Computed values

Q: What does ωB97M-V/SMD//B3LYP-D4 with no outer waters give for [AlF₅(H₂O)]²⁻(aq) (singlet state, octahedral geometry)?
A: The lowest Al–F Wiberg bond index is 0.43, the greatest Wiberg index W(Al–F) is 0.46 and the aluminum–water Wiberg bond order (WBO) is 0.23.